distorted bare cubic TaN(100) surface, (benzene)(1,3-cyclohexadiene)ruthenium adsorbed, surface cell area 1.54 nm²
functional: r2SCAN+rVV10
remark: a structure isn't fully relaxed; crowded by its periodic images; the adsorbed molecule has a nearly broken bond; the ideal slab's distortion is peculiar to this cell
shortest distance from the molecule's C to the surface's Ta: 2.18 Å
shortest distance from the molecule's Ru to the surface's N: 2.04 Å
elongation of the molecule's most stretched Ru-C bond on adsorption: 127 %
net Bader charge of the adsorbed molecule: -1.98 e